Computed values

Calculations on interstitial C near the interface of nitrided SiO2 on the polar faces of 4H-SiC (5.5 Å into the amorphous SiO2 from interface 1, the Si face, (0001), of 4H-SiC against nitrided SiO2, bonded to 1 O + 1 Si at charge +2, bonded to 1 O + 2 Si at charge -1) with TASK (remark: one site in one model; one charge is only metastable; includes a wider rearrangement of the stack; the same calculation in HSE06 missed its lab check) yield a thermodynamic charge-state transition energy (+1/0) measured from the valence band top of 4H-SiC of -0.24 eV.

Calculations on an interstitial H atom close to the interface between Al₂O₃ and 4H-SiC(0001) (0.2 Å into a-Al₂O₃ from interface 2 (C-face 4H-SiC(000-1)/Al₂O₃), coordinated by 1 C in charge state +1, by 1 C in charge state -1) with r2SCAN meta-GGA (remark: one site in one model; includes a wider rearrangement of the stack; not converged with the cell's size; the same calculation in HSE06 missed its lab check) yield a thermodynamic charge-state transition energy (+1/-1) measured from the valence band top of 4H-SiC of 0.05 eV.